DFT results

1. Cr2Se3 (P-31c), (0001) surface: r²SCAN work function 4.8 eV